DFT results

crystal, space group, system, functional, remark, result
"(001) facet of θ-CuAl2, Al-terminated, with adsorbed CH3", -, in-plane cell area 1.46 nm², r2SCAN+rVV10//rev-vdW-DF2, "not checked against measurements; at best metastable in rev-vdW-DF2; may be far too high, as forms that rebuild the surface were set aside", average adsorption energy per adsorbate at a coverage of 10.9 nm⁻² (negative if bound) -1.70 eV
W(110) (clean surface), -, "HfCl4 adsorbed on a full inhibitor layer of isopropanol (bound by iPrOH → C3H7O* + ½ H2; 4.0 per nm²), A = 1.48 nm² per cell", transition-state theory on optB88-vdW//r2SCAN+rVV10, not checked against measurements; it binds more strongly between the inhibitors; rates may be too high at low temperature; with estimated vibrations, log10 of the molecular desorption rate constant in s⁻¹ at 150 °C 12.0; log10 of the molecular desorption rate constant in s⁻¹ at 250 °C 12.9
a-Al2O3 with an OH site density of 7.2 sites/nm², -, "reaction O-H* + MoO2Cl2 → O-MoO2Cl* + HCl at a full inhibitor layer of acetic acid (bound by AcOH + OH* → C2H3O2* + H2O; 5.4 per nm²), less one molecule per cell,, surface cell area 1.11 nm², p = 10 Pa", transition-state theory on HSE06-D3(BJ)//r2SCAN+rVV10, not checked against measurements; one patch of a glass that a learned potential made; the reference layer relaxed to a lower form; the slab has a lower form; with estimated vibrations, "Arrhenius activation energy for reaction from the adsorbed state (400 °C) 1.35 eV; log10 of the first-order rate constant for reaction of the adsorbed species, in s⁻¹, at 400 °C 3.1; log10 of the reverse rate constant in s⁻¹ at 400 °C 8.8; Ea,des of the gaseous product at 400 °C (Arrhenius) 0.38 eV; base-10 logarithm of the product desorption rate constant in s⁻¹ at 400 °C 12.8; log10 of the reaction probability per surface collision at 400 °C -5.6"
wurtzite AlN containing 16.7 at.% indium relative to total cations, -, "(0001) thin film under 0% biaxial strain, one quasirandom Al40In8N48 supercell, monodomain state", LDA, not checked against measurements, C11 357 GPa; C12 137 GPa; C13 110 GPa; C33 355 GPa; C44 99 GPa
[Bi(H2O)8]³⁺(aq) + H3SiO4⁻(aq) ⇌ [Bi(H3SiO4)(H2O)7]²⁺(aq) + H2O, -, "ligand, in any protonation state: silicate", LC-ωPBE-D3(BJ)/SMD//B3LYP-D4 with no outer waters, the same calculation in ωB97M-V/SMD missed its lab check; the method's mean absolute error on like measurements is 8.8 log units, decadic logarithm of the complexation constant at 25 °C 16.7
Si (silicon), -, "palladium on a lattice site, dopant-favourable growth limit, (Δμ_Pd, Δμ_Si) = (-1.02, 0) eV with respect to the elements", r2SCAN with HSE06 band edges, not checked against measurements, "formation energy (charge 0, Fermi level at VBM) 2.24 eV; formation energy (charge -1, Fermi level at VBM) 3.19 eV; formation energy (charge -2, Fermi level at VBM) 4.58 eV; formation energy (EF = Eg/2) 2.24 eV"
a-Si3N4 with 4.3 NH2/nm² and 4.3 NH/nm², -, "reaction Ta(NtBu)(NMe2)3 → TaC10H27N4* (in which the surface's N-Si bond parts; Ta(NtBu)(NMe2)3 = (tert-butylimido)tris(dimethylamido)tantalum), surface cell area 1.16 nm², p = 10 Pa", transition-state theory on ωB97M-V//r2SCAN+rVV10, "r2SCAN+rVV10 missed its lab check on sticking probabilities; crowded by its periodic images; its edge-sharing tetrahedra may be unusually reactive; one patch of a glass that a learned potential made; other bonds change too; the product can fall back, so it assumes a further step that takes 1 s; the slab has a lower form; with estimated vibrations", "base-10 logarithm of the per-site net rate in s⁻¹ at 150 °C, assuming no competing reactions -4.2; base-10 logarithm of the per-site net rate in s⁻¹ at 250 °C, assuming no competing reactions -4.2; base-10 logarithm of the per-site net rate in s⁻¹ at 350 °C, assuming no competing reactions -4.4; base-10 logarithm of the per-site net rate in s⁻¹ at 450 °C, assuming no competing reactions -5.8"
Ge substituting for one Ta atom at a depth of 4.6 Å in Ta(110), -, -, r2SCAN+rVV10 on rescaled rev-vdW-DF2 geometries, the same calculation in rev-vdW-DF2 missed its lab check on pure metals, energy to replace one tantalum atom with germanium using the elemental solids as reservoirs -0.50 eV
Zn(C2H5)(hfac)* → Zn(C2H5)* + hfac* on the Rh(111) surface, -, hfac: hexafluoroacetylacetonate, RPBE//rev-vdW-DF2, this method puts whole depositions too far uphill, reaction energy with each species adsorbed separately -0.22 eV
aqueous cleavage of the B-O bond of B(OH)2-OPO(OH)2 (a cluster model of borophosphosilicate glass) by HF2⁻, -, "with 3 extra explicit water molecules and 1 M etchant, via an associative route", ωB97M-V/SMD//B3LYP-D4, this method missed its lab check; the change with temperature is unreliable, activation free energy at 80 °C (largest rise from the reactants or any earlier minimum) 34.5 kJ/mol; log10 of the per-bond transition state theory rate in s⁻¹ at 80 °C in 1 M etchant 7.8
amorphous In-Ga-Zn oxide (In:Ga:Zn = 1:4:1), -, "O atom (bonded to 3 Ga; 3.97 Å from the defect) at interstitial H (charge +1; as a hydroxyl; nearest metals Ga at 2.3 Å, Zn at 2.5 Å, Ga at 2.5 Å, Ga at 2.5 Å and Zn at 2.8 Å)", r2SCAN, such values missed their lab check; a learned potential made the glass, ¹⁷O QCC (C_Q) -4.02 MHz; quadrupolar asymmetry 0.89
monoclinic zirconia, -, "arsenic atom occupying an oxygen lattice site, 4e Wyckoff site, 3 Zr + 1 O neighbours, mean distance 2.21 Å, most favourable growth conditions, Δμ_As = -0.21 eV and Δμ_O = -4.39 eV relative to the elemental phases", r2SCAN with HSE06 band edges, not checked against measurements, "formation energy (charge +3, Fermi level at VBM) -4.30 eV; formation energy (charge +2, Fermi level at VBM) -1.52 eV; formation energy (charge +1, Fermi level at VBM) 1.06 eV; formation energy (charge 0, Fermi level at VBM) 4.55 eV; formation energy (charge -1, Fermi level at VBM) 7.89 eV; formation energy (EF = Eg/2) 3.51 eV"
amorphous In-Ga-Zn oxide (In:Ga:Zn = 1:2:1), -, "Ga atom (bonded to 4 O; 2.39 Å from the defect) at interstitial H (charge +1; as a hydroxyl; nearest metals Zn at 2.4 Å, Ga at 2.4 Å, In at 2.4 Å, Ga at 2.8 Å and In at 2.8 Å)", r2SCAN, such values missed their lab check; a learned potential made the glass, ⁷¹Ga C_Q 20.5 MHz; quadrupolar asymmetry 0.12
bare NiAl(110) surface, -, "O atom (in CO; bonded to C) of reacted CO2 (split into O (on Al and Ni) and CO (on Ni)), coverage 1.08 × 10¹⁴ cm⁻²", r2SCAN on r2SCAN+rVV10 geometries, other products may be lower, "Bader atomic charge q(O) in the electronic ground state -1.14 e; Bader charge on O in the core-hole state, including the charge of the hole -0.72 e; Bader electrons gained by the adsorbate upon core-hole creation (overestimates the charge transfer) 0.96"
YAG (YAG), -, "zirconium atom occupying an aluminum lattice site, substitutional site 16a, coordination number 6 with O ligands, mean bond length at the site 1.92 Å", DD-RSH-CAM, -, "nearest-neighbour distance dNN of Zr (neighbour: O), charge +1 2.05 Å; distance of the Zr atom from the lattice site, charge +1 0.00 Å; nearest-neighbour distance dNN of Zr (neighbour: O), charge 0 2.04 Å; distance of the Zr atom from the lattice site, charge 0 0.10 Å; nearest-neighbour distance dNN of Zr (neighbour: O), charge -1 2.04 Å; distance of the Zr atom from the lattice site, charge -1 0.20 Å"
dissociation of InFBr⁻ into InBr⁻ and F in the gas phase, -, -, ωB97M-V//ωB97X-D3(BJ), not checked against measurements, fragmentation energy at 0 K 5.49 eV
the Σ83 (735)[11-2] symmetric tilt grain boundary in rock-salt TiC, -, -, RPBE, not checked against measurements, EGB 2.387 J m-2
Si2ON2 (disilicon dinitride oxide), Cmc2_1, hydrogen atom occupying a nitrogen lattice site, DD-RSH-CAM, -, "nearest-neighbour distance dNN of H (neighbour: Si), charge +2 1.66 Å; distance of the H atom from the lattice site, charge +2 0.36 Å; nearest-neighbour distance dNN of H (neighbour: Si), charge 0 1.44 Å; distance of the H atom from the lattice site, charge 0 1.10 Å; nearest-neighbour distance dNN of H (neighbour: Si), charge -2 1.80 Å; distance of the H atom from the lattice site, charge -2 1.37 Å"
reaction H2* + O* → OH* + H* on Ru/Si-terminated CsCl-type RuSi(110), -, -, rev-vdW-DF2, -, "hydrogen–hydrogen distance in the transition structure (bond being broken) 0.96 Å; hydrogen-oxygen distance in the activated complex (bond being formed) 1.41 Å; ν_imag of the transition state (magnitude, slab frozen) 854 cm⁻¹; Bader charge on the adsorbate in the transition state (net) -1.24 e; ΔE_ZPE‡ for the forward reaction -0.04 eV"
"ZnO (wurtzite), Sc content 4.17% of cation sites, compensating cation vacancies 2.08% of cation sites", -, "no applied stress, one SQS realization with cell contents Zn45Sc2O48", PBEsol, -, a-axis lattice parameter 3.243 Å; lattice constant c 5.196 Å
2H-tungsten diselenide, -, iron interstitial defect, DD-RSH-CAM, a lower state may be missing; this method missed its lab check, highest stable charge state 2 e; lowest charge state that is stable 0.00 e
HF2⁻-induced splitting of Si(NH2)3-CH2SiH3 (SiCN model cluster) at its Si–C bond under aqueous conditions, -, "with 3 extra explicit water molecules and 1 M etchant, via an associative route", ωB97M-V/SMD//B3LYP-D4, this method missed its lab check, electronic energy of the post-reactive complex measured from the reactants at infinite separation -184.0 kJ/mol
Heusler Ni2ZrAl, -, r2SCAN-optimized geometry, HSE06 + Boltzmann transport with a constant mean free path, not checked against measurements; the lattice has imaginary phonons at 295 K in one or more functionals, "relative resistivity change in a transverse magnetic field (orbital effect, averaged over three axes, B times mean free path of 100 T nm) 1.4 %; relative resistivity change in a transverse magnetic field (orbital effect, averaged over three axes, B times mean free path of 1000 T nm) 40 %; relative resistivity change from orbital motion in a longitudinal magnetic field, averaged over three axes at Bℓ = 100 T nm 0.90 %; relative resistivity change from orbital motion in a longitudinal magnetic field, averaged over three axes at Bℓ = 1000 T nm 14 %"
"Si dangling bond with three Si back-bonds near the SiO2/Si0.75Ge0.25(001) interface, the Si0.75Ge0.25 strained to Si", -, "0.8 Å into the Si0.75Ge0.25 from interface 2, total charge 0, reaction: Si-H + HF → Si-F + H2", RPBE, one path at one site in one model; not checked against measurements, "forward energy barrier 1.30 eV; energy of the transition state relative to the final state 1.60 eV; reaction energy, ΔE -0.30 eV"